Calculated properties

* HfZrTiN3 [C2]: DFT (r2SCAN) a 5.469 angstrom, b-axis length 9.477 angstrom, c 3.161 angstrom
* LuGa3 [Pm-3m], (111) surface, 12.2 Å film: DFT-PBEsol WF 4.15 eV
* Si3Ge [Imm2, #44]: HSE06@PBE theoretical minimum vertical band gap 0.985 eV
* CrReO4 [P-43m, #215]: DFT (r2SCAN) formation enthalpy -1.54 eV per atom
* In6Te3Se2S, sheet: LAK (remark: doubtful) electron affinity χ 3.84 eV
* PbBi [P4/mmm, #123], (110) facet, film 12.5 angstroms in thickness: DFT (r2SCAN) WF 3.91 eV
* InGaAlSb3 [Imm2], neutral In-on-Ga antisite, 30-atom cell, from the pure elements: SevenNet-0 (machine-learned potential) defect formation energy 0.08 eV
* rock salt calcium telluride [Fm-3m, #225], substitutional Br impurity at the Te site (Br_Te), 1-in-16 replacement: revPBE+D3(BJ) substitutional energy 0.19 eV
* PbSnI2Br2, free-standing 2D crystal: DFT-PBEsol ΔE_mix vs. isostructural 2D PbSnBr4 and 2D PbSnI4 5.820 meV per atom
* molybdenum(IV) sulfide, free-standing 2D crystal: HSE06@PBE theoretical bandgap 2.33 eV
* W2ReO9 [Cmmm, #65], neutral O vacancy (V_O) (site 2 of 4), simulation box of 24 atoms: rSCAN DOS near EF (about ±0.4 eV) 0.307 states/eV per atom
* ScZnAlO4 [R3m, #160]: HSEsol theoretical minimum vertical band gap 4.133 eV
* TiGe3O8 [Imm2, #44]: DFT (LDA) mean Ge–neighbor distance (4 nearest neighbors) 1.835 angstrom
* ScGe2SbTe5 [P3m1, #156], substitutional Li impurity at the Ge site (Li_Ge) (site 1 of 2), 25% Li substitution: rVV10 a 4.247 angstrom, c 17.33 angstrom, average bond length at the dopant site (6 nearest neighbors) 3.004 angstrom, volumetric strain based on volume per atom -1.482 %
* MgCdZnO3 [P3m1], (11-20) surface, 10.1 Å film: HSE06@PBE ionisation energy 6.79 eV
* BiSb3Se2Te4 [Pm], sheet, 1 layer: HSE06@PBE (remark: doubtful) electron affinity χ 3.89 eV